Simulation summary

| crystal | space group | case | theory | result |
|---|---|---|---|---|
| ScPtAl | Pnma, no. 62 | neutral Sc-on-Pt antisite, supercell size: 24 atoms | r2SCAN meta-GGA | near-Fermi-level density of states (DOS, window half-width ≈ 0.4 eV) 0.551 states/eV per atom |
| Hf2GaN(10-10) | P6_3/mmc, no. 194 | 8.3 Å thick layer | DFT (PBEsol) | near-Fermi-level density of states (DOS, window half-width ≈ 0.2 eV) 0.568 states/eV per atom |